{"compound": "NaBaLaWO6", "space_group": "#216", "method": "WC", "calculated E_gap [eV]": 2.42}
{"compound": "ZrAgCu4", "space_group": "F-43m", "method": "hybrid DFT (HSE06)", "remark": "without LO-TO splitting", "highest Γ-point phonon frequency [cm⁻¹]": 309}
{"compound": "Ag2GaScS4", "space_group": "I-4", "method": "DFT-LDA", "bulk modulus B_0 [GPa]": 78}
{"compound": "Pd4Se3S5", "space_group": "#156", "method": "BEEF-vdW", "volume [Å3/atom]": 19.7}
{"compound": "V2NbSb", "space_group": "#40", "system": "using the Ti2NbSb cell parameters", "method": "DFT (PBEsol)", "calculated E_gap [eV]": 0.00}
{"compound": "Co2Al2PbSi", "space_group": "#74", "method": "MACE-MPA-0 (machine-learned potential)", "volume [Å3/atom]": 15.8}
{"compound": "CaAuZn3", "space_group": "#107", "method": "DFT (PBEsol)", "bulk modulus B_0 [GPa]": 71}
{"compound": "YLuV2O8", "space_group": "#82", "method": "SevenNet-0 (machine-learned potential)", "volume [Å3/atom]": 11.9}
{"compound": "CaIn2O4", "space_group": "#227", "system": "under biaxial strain of -3.6% in the (001) plane", "method": "SevenNet-0 (machine-learned potential)", "lowest optical phonon frequency at Γ (imaginary shown as negative) [cm⁻¹]": 75.68}
{"compound": "GdLaON", "space_group": "#10", "method": "DFT (PBEsol)", "isotropic Poisson ratio (VRH)": 0.255, "longitudinal wave speed c_L in a polycrystal [km s⁻¹]": 5.533, "transverse elastic wave velocity in the polycrystal [km s⁻¹]": 3.174, "Debye temperature from elastic wave velocities [K]": 418.4}
{"compound": "IrCoAl2", "space_group": "#225", "method": "DFT-LDA", "density of states N(E) averaged over approximately E_F ± 0.2 eV [states/eV per atom]": 0.426, "mean carrier speed at the Fermi energy [10⁵ m/s]": 3.518}
{"compound": "In4P3Sb", "space_group": "#121", "method": "hybrid DFT (HSE06)", "calculated lowest direct bandgap [eV]": 0.893}
{"compound": "K2AgLiTeSe", "space_group": "I212121", "method": "DFT (PBEsol)", "formation energy per atom [eV/atom]": -0.89}
{"compound": "RbNaZnS2", "space_group": "#15", "system": "+5.4% shear, axes [010] and [100]", "method": "r2SCAN+D3(BJ)", "energy difference ΔE with respect to the unstrained lattice [meV per atom]": 3.410, "σ_shear [GPa]": 0.816}
{"compound": "SnBi4S7", "space_group": "#164", "method": "DFT-LDA", "m_h* (harmonic average over directions) [m₀]": 0.568, "shear modulus (VRH average) [GPa]": 31.10, "VRH Young's modulus [GPa]": 77.22, "c11 [GPa]": 109.0, "c12 [GPa]": 31.19}
{"compound": "Ca2ZnO3", "space_group": "#9", "method": "DFT (r2SCAN)", "mean Ca-site bond distance (CN = 4) [Å]": 2.238}
{"compound": "ThTeF2", "space_group": "#59", "method": "hybrid DFT (HSE06)", "calculated E_gap [eV]": 2.07}
{"compound": "Mg2ZrO4", "space_group": "#55", "method": "DFT (PBEsol)", "transverse elastic wave velocity in the polycrystal [km s⁻¹]": 4.277, "Debye temperature from elastic wave velocities [K]": 629.3}
{"compound": "CsRbLi2Se2", "space_group": "#99", "method": "DD-RSH-CAM", "calculated E_gap [eV]": 3.96}
{"compound": "Y2Se3", "space_group": "#12", "method": "DFT (r2SCAN)", "remark": "without LO-TO splitting", "highest Γ-point phonon frequency [cm⁻¹]": 225}
{"compound": "GaAlSb2", "space_group": "#25", "method": "DFT (r2SCAN)", "remark": "without LO-TO splitting", "highest Γ-point phonon frequency [cm⁻¹]": 330}
{"compound": "CdCu4O5", "space_group": "I-4m2", "method": "DFT (r2SCAN)", "lowest optical phonon frequency at Γ (imaginary shown as negative) [cm⁻¹]": 48.70}
{"compound": "Y4Ru3In", "space_group": "P4/mmm", "method": "DFT-LDA", "density of states N(E) averaged over approximately E_F ± 0.2 eV [states/eV per atom]": 0.569}
{"compound": "SnPb4Ge5", "space_group": "R3m", "method": "DFT (r2SCAN)", "lowest optical phonon frequency at Γ (imaginary shown as negative) [cm⁻¹]": 24.18}